Simulation summary

Within rev-vdW-DF2, the band of the O-H stretch of weakly hydrogen-bonded OH bonded to Si (one mode per cell) at the reacting site before the step O-Hf(C5H5)(OH)2* + H2O → O-Hf(OH)3* + CpH (earlier: HfCp(NMe2)3 binds at O-H and loses NMe2 as HNMe2, then H2O replaces the grafted group's NMe2 with OH, releasing HNMe2 (twice)) on (101) surface of α-cristobalite SiO₂ with 4.9 Q³ silanols/nm² (computational cell 1.6 nm² in area) (remark: such values missed their lab check in r2SCAN+rVV10) is found to have a harmonic vibrational frequency of 3487 1/cm.